Q: What does optB88-vdW give for Ag$_3$Be$_4$LiP$_4$ in No. 107 (remark: doubtful: it includes the strain energy of another functional's geometry)?
A: The energy of mixing ΔE$_{mix}$ (reference states: LiBeP and AgBeP, both in space group P4/nmm) is 0.116 meV/atom.